r²SCAN+D3(BJ) predicts that monoclinic Sr3CaS2Cl4 in Pm (remark: doubtful) has a mean electron effective mass of 0.73 m_e.
r²SCAN gives a neutral vacant Pb site (site 3 of 4) in rhombohedral Pb7S5Se2 in R-3m (42-atom supercell, elemental reference states) a formation energy of 2.4 eV.